We ran HSE06 with spin-orbit coupling where it matters, averaged at 300 K, over all directions on orthorhombic AgScS2 in Pnma (carriers: holes) and found that its mean hole mass in HSE06 is 0.81 mₑ. When sulvanite-type copper tantalum sulfide in P-43m (carriers: holes) is calculated with HSE06 with spin-orbit coupling where it matters, averaged at 300 K, over all directions, the mean hole mass in HSE06 is 1.02 mₑ. When tetragonal Th2N2Te in P42/nmc is calculated with HSE06 with spin-orbit coupling where it matters, averaged at 300 K, over all directions, the mean hole mass in HSE06 is 0.89 mₑ. When orthorhombic Ag2SnCl4 in Fmm2 is calculated with HSE06 with spin-orbit coupling where it matters, averaged at 300 K, over all directions, the mean hole mass in HSE06 is 0.54 mₑ. When rhombohedral YInS2 in R-3m is calculated with HSE06 with spin-orbit coupling where it matters, averaged at 300 K, over all directions, the mean hole mass in HSE06 is 0.30 mₑ. When Ag2MgSiS4 in I-4 is calculated with HSE06 with spin-orbit coupling where it matters, averaged at 300 K, over all directions, the mean hole mass in HSE06 is 1.37 mₑ. When Zn2TeS in Cm is calculated with HSE06 with spin-orbit coupling where it matters, averaged at 300 K, over all directions, the mean hole mass in HSE06 is 0.42 mₑ. We ran HSE06 with spin-orbit coupling where it matters, averaged at 300 K, over all directions on tetragonal SrSnN2 in I-42d and found that its mean hole mass in HSE06 is 0.95 mₑ. We ran HSE06 with spin-orbit coupling where it matters, averaged at 300 K, over all directions on tetragonal HgAl2Te4 in I-42m (carriers: holes) and found that its mean hole mass in HSE06 is 0.45 mₑ. When orthorhombic MgBe3TeSe3 in Pmn21 (carriers: holes) is calculated with HSE06 with spin-orbit coupling where it matters, averaged at 300 K, over all directions, the mean hole mass in HSE06 is 0.82 mₑ. We ran HSE06 with spin-orbit coupling where it matters, averaged at 300 K, over all directions on cubic In3TaS4 in I-43m and found that its mean hole mass in HSE06 is 2.96 mₑ. When hexagonal Be2AlCN in P63/mmc is calculated with HSE06 with spin-orbit coupling where it matters, averaged at 300 K, over all directions, the mean hole mass in HSE06 is 0.44 mₑ. We ran HSE06 with spin-orbit coupling where it matters, averaged at 300 K, over all directions on chalcopyrite magnesium germanium diphosphide and found that its mean hole mass in HSE06 is 0.45 mₑ. When monoclinic AgZn2AlSe3S in Cm (carriers: holes) is calculated with HSE06 with spin-orbit coupling where it matters, averaged at 300 K, over all directions, the mean hole mass in HSE06 is 0.85 mₑ. When triclinic Ag4SnGe3P4H12I8Br4 in P1 is calculated with HSE06 with spin-orbit coupling where it matters, averaged at 300 K, over all directions, the mean hole mass in HSE06 is 0.83 mₑ. We ran HSE06 with spin-orbit coupling where it matters, averaged at 300 K, over all directions on tetragonal ZnGa2P4H4 in I-4 (carriers: holes) and found that its mean hole mass in HSE06 is 0.66 mₑ.